Computed values

monoclinic ordered TaAs1.5P0.5 [C2/m], Sb(As) center (8-fold site), 1/18 substitution | SCAN+rVV10 | DOS near E_F (about ±0.4 eV): 0.131 states/eV per atom
triclinic Ta-Ir-Rh-Ni compound Ta4IrRhNi16 [P-1] | MACE-MPA-0 (machine-learned potential) | E_form: -0.27 eV/atom
hexagonal Hf2CBi [P6_3/mmc] | PBEsol | DOS near E_F (about ±0.2 eV): 0.431 states/eV per atom
TaNi9Sb2 [P4/mmm], neutral Ni vacancy (site 3 of 4), 48-atom cell, from the pure elements | N12 (remark: doubtful: it includes the strain energy of another functional's geometry) | defect formation enthalpy ΔH_f: 1.04 eV